First-principles data

We ran r2SCAN+U on monoclinic Ti2VO5 (space group P21/m, #11) and found that its density is 4.03 g cm⁻³.